Calculated properties

r²SCAN+rVV10 predicts that RuH₂Cl₆ in C2/c, #15 has a Bader volume averaged over Ru sites of 12.6 Å³, a Bader volume averaged over H sites of 4.0 Å³ and a Bader volume averaged over Cl sites of 28.8 Å³.
r²SCAN+rVV10 predicts that K₂HgTeSe in P2₁/m, #11 has a per-atom electron population of the occupied Te(5p) states of 5.0, an occupied Te 5p band centre relative to the VBM of -1.65 eV, a per-atom electron population of the occupied Se(4p) states of 5.2 and an occupied Se 4p band centre relative to the VBM of -1.07 eV.
r2SCAN predicts that Ti₂NiRh₅ in Pbam, #55 has a real part of the relative permittivity at 633 nm of 1.8 and an imaginary dielectric function ε2(633 nm) of 45.
r²SCAN+rVV10 predicts that CsLuP₂S₆ in P1̄, #2 has an electron mass 17° off the ab-plane normal of 0.36 m0, an electron effective mass at 8° from the normal to the bc plane of 3.7 m0 and an electron effective mass me* (16° off the b-axis) of 4.7 m0.
r2SCAN predicts that La₂GeSi₂ in C2/m, #12 has a reflectance dip wavelength of 420 nm and a reflectivity at the dip wavelength of 44 %.
r2SCAN predicts that Sc₅Au₄Sn in P4/mmm, #123 has a V/N of 20 A^3/atom.
r2SCAN predicts that Mn₂CrSe₄ in P1, #1 has a ΔHf of -0.7 eV per atom.
HSE06 gives NaBeF₃ (sodium trifluoroberyllate) in C2/c, #15 a calculated E_gap of 9.5 eV.
r2SCAN gives Sc₂TaRu₃ in P4/mmm, #123 a perceptual lightness L* of 76, a CIELAB red-green coordinate a* of 4, a yellowness (b*) of 1 and a C* of 4.
r2SCAN gives LaYIrZn in F-43m a per-atom electron population of the occupied La(5d) states of 2.7, a La 5d-band center vs. EF (occupied states) of -2.39 eV, a per-atom electron population of the occupied La(4f) states of 0.2, a La 4f-band center vs. EF (occupied states) of -1.80 eV, a per-atom electron population of the occupied Y(4d) states of 2.1 and an Y 4d-band center vs. EF (occupied states) of -2.38 eV.
r2SCAN gives CdAtBr in P2₁/m, #11 a r2SCAN gap without SOC of 2.03 eV.
r²SCAN+rVV10 gives CsKSiTeSe₂ in P1̄, #2 an absolute value of the nuclear quadrupole coupling constant of potassium of 1.62 MHz, a highest NQR transition frequency for K of 0.811 MHz, a main component Vzz of the EFG tensor at Si of -3.21 ×10²¹ V/m², a Si-site field-gradient asymmetry parameter of 0.81, a main component Vzz of the EFG tensor at Te of -45.4 ×10²¹ V/m² and a Te-site field-gradient asymmetry parameter of 0.62.